First-principles data

Ge6SSe3Te2 (space group No. 12) | PET-OMat-S (machine-learned potential) | isotropic shear modulus μ (Hill approximation) 24.78 GPa | Young's modulus (Voigt–Reuss–Hill average) 57.57 GPa | Poisson's ratio (Hill) 0.162 | longitudinal sound velocity v_l (polycrystalline) 3.334 km s⁻¹ | transverse wave speed c_T in a polycrystalline solid 2.118 km s⁻¹ | Debye characteristic temperature from elastic data 240.2 K
Al2GaAs3 (space group No. 119), +1% [001] uniaxial strain | GFN1-xTB (tight binding) | volume per atom 22.5 Å³ per atom
PtNi3 (space group R-3m) | DFT (PBEsol) | DOS near E_F (about ±0.2 eV) 1.600 states/eV per atom | avg. Fermi velocity v_F 2.666 10⁵ m/s | spin polarization P close to the Fermi level -76.53 % | max. atomic spin moment m_s 0.707 μ_B
ZrOSe (space group No. 129) | DFT (PBE) | elastic stiffness constant C33 195.3 GPa | elastic stiffness constant C44 86.28 GPa | Poisson's ratio (Hill) 0.273 | longitudinal sound velocity v_l (polycrystalline) 6.032 km s⁻¹ | transverse wave speed c_T in a polycrystalline solid 3.373 km s⁻¹ | Debye characteristic temperature from elastic data 450.6 K
ZrSSe, 2D form, same cell size and shape as SnSSe | HSE06@PBE (remark: doubtful) | electron affinity (EA) 4.66 eV
ScF3 (space group No. 164), at 12 GPa | PET-OMat-S+D3(BJ) (machine-learned potential) | lowest zone-center optical phonon frequency (negative if imaginary) 176.0 cm⁻¹
Pb3SnS4 (space group No. 65), at 6 GPa | r2SCAN meta-GGA | volume per atom 23.8 Å³ per atom
SnBaP2O8 (space group No. 12), -4.5% [010] uniaxial strain, lateral dimensions fixed | MACE-MPA-0 (machine-learned potential) | energy difference ΔE with respect to the unstrained lattice 17.81 meV per atom | uniaxial stress (+ tensile, − compressive) -8.840 GPa
TaSi2C3 (space group P3m1) | SevenNet-0 (machine-learned potential) | isotropic shear modulus μ (Hill approximation) 80.69 GPa | Young's modulus (Voigt–Reuss–Hill average) 214.2 GPa | elastic stiffness constant C11 331.6 GPa | elastic stiffness constant C12 143.9 GPa | elastic stiffness constant C13 132.4 GPa | elastic stiffness constant C33 382.2 GPa
Rb2MnSe2 (space group Ibam), +2.4% biaxial strain in the (100) plane | DFT (PBE) | net magnetization 1.00 Bohr magnetons per atom
GeSiO4 (space group No. 14), +2% [001] uniaxial strain | DFT (PBEsol) | volume per atom 8.8 Å³ per atom
SiSn (space group Pmma), -2.4% biaxial strain in the (001) plane, other dimensions held | DFT (PBEsol) | average distance from each atom to its closest neighbor 2.465 Å | shortest Si nearest-neighbour distance 2.382 Å | longest center-to-vertex distance in the Si coordination polyhedron 2.548 Å
Ga2O3 (space group R3m), on the lattice of Al2O3 | DFT (PBEsol) | low-frequency dielectric constant 21.3; vs measured: unstrained Ga2O3 (C2/m): static permittivity = 10 (approximate)
In3GaSe3S, sheet, +1.2% biaxial strain in its plane | DFT (PBE) | electron affinity (EA) 4.29 eV
Al5CuNi3Rh (space group No. 99) | SevenNet-0 (machine-learned potential) | isotropic shear modulus μ (Hill approximation) 31.53 GPa | Young's modulus (Voigt–Reuss–Hill average) 88.67 GPa | elastic stiffness constant C11 180.1 GPa | elastic stiffness constant C12 145.4 GPa | elastic stiffness constant C13 146.0 GPa | elastic stiffness constant C33 181.3 GPa
Sb3GaAs4 (space group No. 160) | r2SCAN meta-GGA | electron effective mass m* 0.51 m0